Computed values

- α-Al2O3 (R-3c), Ca on Al's site next to interstitial Cu, charge +1, spin 1/2, about C1 symmetry, nucleus: O with 1 Cu at 1.86 Å, 3 Al at 1.87 to 2.08 Å and 1 Ca at 2.31 Å, 1.86 Å from the atom with the most spin: PBEsol on HSE06 geometries a_iso(¹⁷O) -30.8 MHz, ¹⁷O anisotropic HFCC A_aniso (A∥ = A_iso + 2A_aniso) -24.2 MHz, eQV_zz/h at the ¹⁷O nucleus -3.10 MHz, spin-up minus spin-down electron count in the atom's Voronoi cell 0.141 electrons
- SiH2I* → SiH2* + I* on Mo(111): harmonic transition-state theory on rev-vdW-DF2 (remark: this method missed its lab check on barriers; no saddle, as the path falls straight to the products; a reactant or product has no intact minimum) log10 kb (s⁻¹ per site, unit coverages) at 300 °C -4.0